First-principles data

HfSiC2 (space group P3m1, No. 156) by HSE06 → calculated largest E_g near the Fermi energy 1.883 eV, calculated electronic gap between occupied and empty levels 1.883 eV
NaLiTa2O6 (space group R3), W substituting for Ta (site 2 of 2), 1 in 8 by r2SCAN (remark: doubtful: it includes the strain energy of another functional's geometry) → energy of substitution 3.90 eV
Cr3Si-type Nb3Pt, neutral Pt-site vacancy, supercell of 32 atoms, under niobium-rich conditions by MS2 (remark: doubtful: it includes the strain energy of another functional's geometry) → defect formation energy 3.26 eV
ilmenite-type ZnSnO3, (0001) face, 9.5-Å-thick slab by PBE → surface energy per unit area 0.33 J/m^2